* β-Si₃N₄ (0001) with surface densities of 6.0 nm⁻² for NH₂ and 6.0 nm⁻² for NH, surface N atom (bonded to H and Si, and to Si of the adsorbate; donating an H bond to N; level with the adsorbate-free surface's top heavy atom) beside the adsorbed product of the step N-SiHCl2* + NH3 → N-SiHCl(NH2)* + HCl (earlier: SiHCl3 binds at N-H and loses Cl as HCl), at a coverage of 0.67/nm²: r²SCAN+rVV10 (remark: the product may have lower forms) length of the N–H bond 1.02 Å, length of the N–Si bond 1.73 Å, surface–adsorbate N–Si bond length 1.68 Å, H···N hydrogen-bond length (as donor) 1.93 Å